The (001) surface of ZrGeSb in P4/nmm was studied in DFT (r2SCAN), where its work function equals 4.92 eV.
Within DFT (r2SCAN), a (0001)-oriented surface of Ta3Ge2C2 in P6_3/mmc is found to have a work function of 5.52 eV.
A (11-22)-oriented surface of Sc3Nb2Bi3 in P6_3/mcm was studied in r2SCAN+rVV10, where its work function equals 3.70 eV.
A (11-2)-oriented surface of AgPd7O12 in P2/m was studied in DFT (r2SCAN), where its work function equals 5.91 eV.
The (0001) surface of Ba13Au14Bi14 in P-3 was studied in DFT (r2SCAN), where its work function equals 1.88 eV.
A (0001)-oriented surface of CsSc3S4 in R-3m was studied in r2SCAN+rVV10, where its work function equals 2.10 eV.
A (111)-oriented surface of AcRu2Ge2 in Fddd was studied in DFT (r2SCAN), where its work function equals 3.02 eV.
A (211)-oriented surface of ThPt3 in Pm-3m was studied in DFT (r2SCAN), where its work function equals 4.06 eV.